First-principles data

## quartz (O2Si) (P3221), F dopant on an O site complexed with a Zr dopant on a Si site (FO–ZrSi), charge state +1, C1 symmetry
RPBE at r2SCAN's lattice results
bond length F-Si (at the defect): 1.597 Å

## Si(100)-(2×1), with one Cl on each dimer atom, F atom (bonded to Si of the surface; one of 3 alike) of reacted ClF3 (split into Cl (on Si) and 3 × F (on Si)), coverage 0.85 per nm²
r2SCAN+rVV10 results
remark: other products may be lower
bond length F-Si (to the surface): 1.58 Å
height above the adsorbate-free surface's top heavy atom: 0.1 Å